According to r²SCAN+rVV10, the band of the bend of OH bonded to Hf and Si (mixed with the Si-O stretch of OH bonded to Si; bend of OH bonded to Si; the higher in wavenumber of 2 such; 2 modes per cell) at the reacting site before the step Hf-O-H* + ZrCl4 → Hf-O-ZrCl3* + HCl (earlier: HfCl4 binds at O-H and loses Cl as HCl, then H2O replaces the grafted group's Cl with OH, releasing HCl (three times)) on (101) surface of α-cristobalite SiO2 with 4.9 Q³ silanols/nm² (1.6 nm² supercell) (remark: such values missed their lab check in r2SCAN+rVV10) has a harmonic wavenumber of the band's lowest mode of 998 cm-1, a harmonic wavenumber of the band's highest mode of 1016 cm-1, a harmonic wavenumber (as seen by a field normal to the surface) of 998 cm-1 and a harmonic wavenumber (as seen by a field parallel to the surface) of 1005 cm-1.